r²SCAN gives CuTaS2 (space group #186) ((0001) biaxial strain, ε = -1.5%) a density of states within about 0.2 eV of the Fermi level of 0.023 states/eV per atom.